PBEsol ΔSCF on r2SCAN+rVV10 geometries gives a Cl atom (in AlCl2; bonded to Al) of the adsorbed product of the step AlCl3 → AlCl2* + Cl* on bare Co(0001) slab (coverage 1.19 × 10¹⁴ cm⁻²) (remark: not checked against measurements; the product may have lower forms) a core-level Cl 2p3/2 binding-energy shift (relative to Cl bonded to Al in gaseous AlCl3, after adding the adsorbate-free surface's work function) of -2.44 eV.
PBEsol ΔSCF on r2SCAN+rVV10 geometries predicts that a Cl atom (bonded to Al of the surface; one of 2 alike) of reacted SiCl2 (split into Si (on O) and 2 × Cl (on Al)) on clean α-Al2O3(0001) (coverage 0.73 × 10¹⁴ cm⁻²) (remark: not checked against measurements; other products may be lower) has a core-level Cl 2p3/2 binding-energy shift (relative to Cl bonded to Si in gaseous SiCl2) of -3.11 eV.